Calculations on AgFeO(SeO3) (space group Pca21) with r²SCAN+U+rVV10 yield a total magnetic moment per atom of 0.00 μB per atom.
Calculations on H₆PrY₃ (space group #166) with r²SCANh (remark: 4f moments left out; the magnetic order is undecided) yield a max. atomic moment of 0.02 Bohr magnetons and a spontaneous magnetization of 0.03 T.